First-principles data

Task: estimate the r2SCAN meta-GGA result for a selenium dopant on a fluorine site in CaF2 (Fm-3m, cubic).
Answer: Bader charge of the Se atom in charge state +5 2.32 e, Bader charge of the Se atom in charge state +3 1.15 e, Bader charge of the Se atom in charge state +2 0.53 e, Bader charge of the Se atom in charge state +1 -0.06 e, Bader charge of the Se atom in charge state 0 -0.65 e and Bader charge of the Se atom in charge state -1 -1.29 e